Measurements on SrTaNO2 (I4/mcm) find an optical gap of 2.2 eV (perovskite, diffuse reflectance). HSE06@PBE gives perovskite SrTaNO2 (I4/mcm) a calculated smallest direct gap of 2.246 eV.
DFT (PBEsol) predicts that SrPbTi2O6 (Pmm2) has a formation energy of -2.82 eV/atom.
DFT (PBEsol) gives V3Si (Pm-3n) (in the unit cell of Cr3Si) a density of states within about 0.2 eV of the Fermi level of 1.349 states/eV per atom.
DFT (PBEsol) predicts that Y2ZrO5 (Pnma) (+3% strain applied along the [001] axis) has a calculated smallest direct gap of 3.873 eV.
DFT (PBEsol) gives Ti5Co11 (P4mm) a lattice constant a of 3.625 Å, a lattice constant c of 14.01 Å, a density of 8.008 g/cm³, a mean distance to the nearest neighbour of 2.451 Å, a shortest distance from Ti to its first shell of neighbours of 2.392 Å and a longest distance from Ti to its first shell of neighbours of 2.801 Å.
DFT (PBE) gives ordered Sn0.5Ge0.5OS (Cmmm) (in the unit cell of PbGeO2S2) a density of states within about 0.2 eV of the Fermi level of 0.393 states/eV per atom.
MS2 predicts that NbGeC2 (P3m1) has a density of states within about 0.4 eV of the Fermi level of 0.208 states/eV per atom.
DFT (PBEsol) predicts that LiPdAl2 (Fm-3m) has a lowest optical phonon at the zone centre (negative if imaginary) of 197.2 cm⁻¹.
DFT (PBE) gives a two-dimensional structure of CrCoSeTe (remark: doubtful) a net magnetic moment of 0.27 μB/atom.
revPBE predicts that Na2AgSbO4 (P-6m2) has a formation energy of -0.89 eV/atom.
PBE+D3(BJ) predicts that ordered W0.5Mo0.5S1.75Se0.25 (Cm) (+1.2% equibiaxial strain in (100)) (remark: doubtful) has a mean electron effective mass of 0.60 m_e.
HSE06@PBE gives ordered Li4Si0.5Ge0.5O4 (Amm2) (+1.6% strain applied along the [010] axis) a calculated band gap of 6.38 eV.